With PBEsol ΔSCF on r2SCAN+rVV10 geometries, we obtain for an O atom (in F4HO2W; bonded to O and W) of the adsorbed product of the step O-WF5* + H2O2 → O-WF4(OOH)* + HF (earlier: WF6 binds at O-H and loses F as HF) on α-cristobalite SiO2(101) with 4.9 single silanols per nm² (coverage 0.61 per nm²) (remark: its lab check passed, but had no case like this; the product may have lower forms; less sure, as electrons probably drifted into a level that the hole pulls down) a core-level O 1s binding energy (from the vacuum level of the adsorbate-free surface, calibrated to one measured line) of 539.52 eV and a core-level O 1s binding-energy shift (relative to the substrate's own line) of 1.58 eV.